Simulation summary

trisilicon tetranitride (space group P6_3/m), β-Si3N4-type structure, in shear on (0001) along [-12-10], other stresses relaxed; DFT (r2SCAN); deformation energy (1.4% strain in shear): 0.7 meV/atom; deformation energy (3.5% strain in shear): 4.4 meV/atom; deformation energy (7% strain in shear): 17.4 meV/atom; deformation energy (10.5% strain in shear): 39.1 meV/atom; deformation energy (14% strain in shear): 69.3 meV/atom; deformation energy (17.5% strain in shear): 107.8 meV/atom
clean (0001) surface of ruthenium, C atom (in C5H7CuO2; bonded to H and 2 C, and to Ru of the surface) of the adsorbed product of the step Cu(acac)2 → Cu(acac)* + acac*, coverage 0.99 per nm²; RPBE ΔSCF on r²SCAN+rVV10 geometries (remark: its lab check passed, but had no case like this; the product may have lower forms); EB(C 1s) (EF = 0, calibrated to one experimental line): 284.06 eV
aqueous half-reaction [Co(CH2N5)(H2O)5]²⁺ + e⁻ ⇌ [Co(CH2N5)(H2O)5]⁺, ligand, in any protonation state: 5-aminotetrazolate; PBE0-D3(BJ)/SMD//B3LYP-D4 with no outer waters and a literature proton hydration energy (remark: the same calculation in ωB97M-V/SMD missed its lab check; the method's mean absolute error on like measurements is 0.38 V; a ligand is largely a radical, so the oxidation state is only formal); standard potential E° vs. SHE: 1.45 V
perovskite SrTiO3/BaZrO3 (110) superlattice, 1 and 1 cation planes in turn, stress-free, space group Fmm2, pseudocubic axes a ≤ b; PBEsol on r²SCAN+rVV10 geometries (remark: not checked against measurements); average Born effective charge of Zr along the a axis: 6.49 e; mean Born effective charge Z*bb of Zr: 6.49 e; average Born effective charge of Zr along the c axis: 5.96 e; average Born effective charge of Ti along the a axis: 6.21 e; mean Born effective charge Z*bb of Ti: 6.21 e; average Born effective charge of Ti along the c axis: 4.92 e
TiN(001)/ZrO2(010)/TiN(001) heterostructure with ZrO2 in the monoclinic phase, Zr atom (bonded to 5 O at 1.95 to 2.23 Å and 1 N at 2.20 Å; 2.3 Å into the monoclinic ZrO2(010) from the electrode's outer plane) in a stack; PBEsol ΔSCF on r²SCAN geometries (remark: atoms' shifts narrowly missed their lab check; one small model of the interface; the stack has a lower, rebuilt form; the stack's own moments are left out; a final state screened by an electron from the metal, up to 1 eV under the poorly screened one; the oxide's binding energies are probably too high); Zr 3d binding-energy shift from gaseous ZrF4 (Fermi-level reference for the solid, vacuum-level reference for the gas): -9.62 eV
reaction Si(NH2)3(N(CH3)(SiH3)) + H2O → SiH3(NHCH3) + Si(OH)(NH2)3 in aqueous solution, undissociated molecules at 1 mol/L in pure water, no explicit solvent; PBE0-D3(BJ)/SMD//B3LYP-D4 (remark: checked against only a few measurements); ΔrG(25 °C): -46.4 kJ mol⁻¹
tetragonal (P42/nmc) ZrO2 with Ce on 18.8% of the cation sites, stress-free, one quasi-random Zr26Ce6O64 cell; r²SCAN+rVV10; average dynamical charge of Ce, Born (transverse): 5.46 e; average dynamical charge of Zr, Born (transverse): 5.54 e; average dynamical charge of O, Born (transverse): -2.76 e
cleavage of hydrogen from surface-bound Ti(C2H5)Br3, with Ti(C2H4)Br3 and H both staying adsorbed, on Al3Ti(110) terminated by aluminum; optB88-vdW//rev-vdW-DF2 (remark: this method puts whole depositions too far uphill); energy change of the surface reaction, each species adsorbed on its own: 0.37 eV
adsorption structure of BCl3 on bare, non-hydroxylated α-MoO3(010), coverage 0.77 per nm², intact; r²SCAN+rVV10; surface deformation energy: 0.01 eV; distortion energy of the adsorbate, E_dist,ads: 0.00 eV; interaction energy between the deformed adsorbate and the deformed surface: -0.32 eV; nonlocal vdW term of the adsorption energy: -0.23 eV; change in vibrational zero-point energy (ZPE) due to adsorption: 0.01 eV; highest harmonic wavenumber of the adsorbate: 950 cm-1
4H-SiC (space group P63mc), Zn on Si's site, 4H polytype, charge 0, spin 1, on the hexagonal site of Si, about Cs symmetry, nucleus: Si with 4 C at 1.87 to 1.90 Å, 3.71 Å from the atom with the most spin, mean of 2 alike; r²SCAN on HSE06 geometries (remark: rough, as it's sensitive to the k-mesh; the isotropic part lacks core polarization); isotropic HFCC of ²⁹Si: 10.9 MHz; ²⁹Si dipolar hyperfine coupling T (A∥ = a_iso + 2T): -1.10 MHz
product complex of the gas-phase reaction HfCp2Cl2 + SiF(OH)(OSiH3)2 → Hf(OSiF(OSiH3)2)CpCl2 + CpH, singlet; second reactant: a molecular model of a silanol beside a fluoride; surface modeled: silica; ωB97M-V//ωB97X-D3(BJ) (remark: not checked against measurements); ΔH_298 with respect to the isolated reactants: -51.1 kJ mol⁻¹
Al3Ir intermetallic (space group P6_3/mmc), native aluminum interstitial (Al_i); DFT (r2SCAN) (remark: the lattice has imaginary phonons in one or more functionals; a host atom left its site as it relaxed; may depend on the cell's size; another form has nearly the same energy); Ω_rel (supercell size: 192 sites): 14.7 Å3; separation between the defect atom and its nearest Al neighbour: 2.43 Å
clean (111) surface of iridium, Cl atom (in CH3Cl2Si; bonded to Si, and to Ir of the surface) of reacted SiMeCl3 (split into CH3Cl2Si (on Ir) and Cl (on Ir)), coverage 0.98 per nm²; r²SCAN+rVV10 (remark: other products may be lower); Cl–Si bond length: 2.20 Å; length of the Cl-Ir bond to the substrate: 2.51 Å; height above the topmost non-hydrogen atom of the adsorbate-free surface: 2.6 Å
amorphous 1:2:1 indium-gallium-zinc oxide, Ga atom (bonded to 5 O at 1.88 to 2.04 Å) (the lower in coupling of 2 such), defect-free, quenched sample 4; LAK on r²SCAN geometries (remark: such values missed their lab check; a learned potential made the glass); nuclear quadrupole coupling constant C_Q of ⁷¹Ga: -10.8 MHz
amorphous Ta48Al12C40, melt-quenched, atoms at rest; r²SCAN + Kubo-Greenwood on PBEsol geometries (remark: this method missed its lab check on glasses; some light atoms bonded to each other; one sample is partly crystalline; a learned potential made the glass); zero-temperature resistivity: 209 μΩ cm
Si-substituted tetragonal ZrO2 (P42/nmc) with a dopant cation fraction of 12.5% and dopant clustering on neighboring sites, stress-free, Zr28Si4O64 cell; hybrid DFT (HSE06) (remark: not checked against measurements; the tetragonal cell is distorted, and is tetragonal only on average); theoretical energy gap (counting any defect levels): 5.42 eV